DFT results

Q: What does r2SCAN give for an O atom (bonded to 2 In and 1 Zn; 2.99 Å from the defect) at interstitial H (charge +1; as a hydroxyl; nearest metals Ga at 2.3 Å, Zn at 2.5 Å, In at 2.6 Å, Ga at 3.0 Å and In at 3.2 Å) in amorphous In-Ga-Zn oxide (In:Ga:Zn = 2:3:1) (remark: not checked against measurements; a learned potential made the glass; without the cell's charged background, about 0.2 eV higher per unit of positive charge; with the core hole its sign may differ)?
A: The O 1s binding energy shift in the initial-state approximation, relative to the O mean in the pristine film is -0.28 eV and the O 1s binding energy shift in the initial-state approximation, relative to the same atom without the defect is -0.15 eV.

Q: What does optB88-vdW on rev-vdW-DF2 geometries give for an ordered monolayer of the alcohol C12H26O (R-OH → RO* + ½ H2, R = dodecyl) on bare Cu(100) substrate (remark: this kind of calculation missed its lab check)?
A: The grafting density giving the lowest per-molecule energy (of 3.94, 4.51 and 5.26) is 5.26 molecules/nm².

Task: estimate the rev-vdW-DF2 result for *HCHO → *CH2 + *O on Rh(111) predosed with chlorine to 6.0 atoms nm⁻² (1.01 nm² cell).
Answer: TS C···O distance (bond cleavage) 2.15 Å, ν‡ (magnitude of the imaginary frequency, fixed slab) 381 cm^-1, q_ads(TS), net Bader charge -0.62 e and E_ZPE(TS) − E_ZPE(IS) -0.07 eV

Task: estimate the PBEsol ΔSCF on r2SCAN+rVV10 geometries result for a surface Al atom (bonded to 4 O; 2.4 Å below the adsorbate-free surface's top heavy atom) beside reacted ZnEt2 (split into C2H5Zn (on O) and C2H5 (on Al)) on clean amorphous Al2O3 (coverage 0.90 per nm²) (remark: its lab check passed, but had no case like this; one small patch, and a learned potential made the glass; its calibration, in a metal, may not carry over; other products may be lower).
Answer: BE(Al 2p3/2) relative to E_vac of the surface prior to adsorption (single-line experimental calibration) 80.11 eV